First-principles data

DFT (LDA) predicts that a film with its surfaces parallel to the (110) planes of TiNb (thickness ≈ 10 Å, Al substituted for the outermost Nb) has an E_vac − EF of 3.90 eV. DFT-HSE06 gives the (010) facet of Mg8Au3Sn2 (No. 65) (13.7 Å thick layer) an E_vac − EF of 4.47 eV. r2SCAN+SOC gives the (001) facet of Ti3MoRh (No. 63) (8.8 Å thick layer) an E_vac − EF of 4.47 eV. DFT-HSE06 predicts that the (110) facet of Zr2Ti2N3 (No. 12) (9.0 Å thick layer) has an E_vac − EF of 3.07 eV. vdW-DF2 predicts that the (110) facet of MoCoGa (No. 107) (13.7 Å thick layer) (remark: doubtful) has an E_vac − EF of 4.75 eV. r2SCAN+rVV10 predicts that the (100) facet of Sc2NiIn2Sn4 (No. 65) (8.5 Å thick layer) has an E_vac − EF of 4.31 eV. BEEF-vdW predicts that the (001) facet of La3PAs2 (No. 71) (12.9 Å thick layer) has an E_vac − EF of 3.68 eV. BEEF-vdW gives the (101) surface of NbNi (P4/mmm) (13.2 Å film) an E_vac − EF of 4.78 eV.